Computed values

Within RPBE//rev-vdW-DF2, the dissociation of adsorbed CH₂C(O)CHCC(C)CC into adsorbed CHC(O)CHCC(C)CC and H on Ru(101̄1) is found to have an activation barrier from the adsorbed reactant of 0.62 eV.

Within r²SCAN, vacancy-mediated titanium diffusion in AlNi (space group Pm3̄m) (Al-site substitutional–vacancy pair, vacancy also on the Al site) (remark: not checked against measurements) is found to have a solute-vacancy binding energy (positive if they attract) of 0.13 eV.

an adlayer of SiCl on Si-terminated C54-TiSi2(111) (1.36 nm² cell) was studied in r²SCAN+rVV10//rev-vdW-DF2 (remark: not checked against measurements; the surface itself rearranges), where its mean formation energy per adsorbate (2.9 per nm², against SiH4(g), HCl(g) and H2(g)) equals -1.21 eV, its mean formation energy per adsorbate (4.4 per nm², against SiH4(g), HCl(g) and H2(g)) equals -1.20 eV, its mean formation energy per adsorbate (8.8 per nm², against SiH4(g), HCl(g) and H2(g)) equals -1.11 eV and its mean formation energy per adsorbate (10.3 per nm², against SiH4(g), HCl(g) and H2(g)) equals -0.98 eV.

Within r²SCAN+rVV10, an adatom of Cl on free-standing monolayer GaSe (remark: not checked against measurements) is found to have a formation energy when neutral (from Cl2 gas) of 0.10 eV.